Calculated properties

Q: What does HSE06 give for trigonal Li5CuS3 (space group P3m1)?
A: The theoretical minimum direct band gap is 3.31 eV.

Task: estimate the r²SCANh result for tetragonal NaAlS2 (space group I-4m2).
Answer: theoretical minimum direct band gap 4.20 eV, crystallographic density Dx 2.34 g/cm³ and formation energy with respect to competing phases 79 meV/atom

Task: estimate the HSE06 result for orthorhombic calcium plumbate (space group Pbam).
Answer: theoretical minimum direct band gap 3.07 eV

Q: What does r2SCAN give for LiPd2F6 (space group C2/c)?
A: The theoretical minimum direct band gap is 0.71 eV.

Task: estimate the r2SCAN result for rhombohedral SrNiF6 (space group R-3m).
Answer: theoretical minimum direct band gap 2.15 eV

Task: estimate the HSE06 result for cubic K2LiTlCl6 (space group Fm-3m).
Answer: theoretical minimum direct band gap 2.96 eV

Task: estimate the HSE06 result for cubic ScIrF6 (space group Fm-3m).
Answer: theoretical minimum direct band gap 4.15 eV

Q: What does r²SCAN+U give for monoclinic cobalt metavanadate (space group C2/c)?
A: The theoretical minimum direct band gap is 1.96 eV.